Calculated properties

Within ωB97M-V//ωB97X-D3(BJ), gaseous Pd(OH)(hfac)⁺ (doublet, cation of: (hexafluoroacetylacetonato)(hydroxo)palladium) is found to have an electronic spin-state splitting E_quartet − E_doublet of 0.50 eV.

the reaction Ti(N(CH3)2)2Cl2* → Ti(N(CH3)2)Cl2* + N(CH3)2* on Si-terminated C54-TiSi2(111) precovered with 3.7 N(CH3)2 per nm² (simulation cell of 1.36 nm² in the surface plane) was studied in rev-vdW-DF2 (remark: this method missed its lab check on clean surfaces' barriers; the barrier may be too high, as the path starts above the reactants' lowest state; the layer rearranges into a higher form than its reference, and a lower one may exist; it binds differently on the clean surface), where its coverage-induced shift of the transition-state energy from its clean-surface value, both relative to the gas phase equals 3.42 eV.

Within transition-state theory on PBEsol with r2SCAN+rVV10's prefactor, a single Ti adatom on Pt(100) (remark: the same calculation in r2SCAN+rVV10 missed its lab check on barriers; the adatom is metastable, as it's lower once it enters or rearranges the surface; the prefactor is assumed, and may be tenfold off) is found to have an atomic exchange rate per path, adatom with surface atom, at 25 °C of 74 s⁻¹, an atomic exchange rate per path, adatom with surface atom, at 100 °C of 11000 s⁻¹, an atomic exchange rate per path, adatom with surface atom, at 250 °C of 3e+06 s⁻¹ and an atomic exchange rate per path, adatom with surface atom, at 400 °C of 7e+07 s⁻¹.

Within r2SCAN+rVV10, a free-standing TiO2(110) thin film (rutile, P42/mnm, 6 cation layers) ((2×1) slab cell, clean, 1 Zn-for-Ti substitution and 1 V_O per 38 Å² surface unit cell, dopants at the slab centre) (remark: not checked against measurements; the k-mesh can miss a band edge) is found to have an ionization energy (IE) on the side with the higher vacuum energy of 7.75 eV, an ionisation energy on the lower-vacuum-level side of 7.45 eV, an E_vac − E_CBM at the surface with the higher vacuum level of 5.58 eV, an electron affinity of the surface with the lower vacuum level of 5.28 eV and a calculated energy band gap (counting any surface states) of 2.2 eV.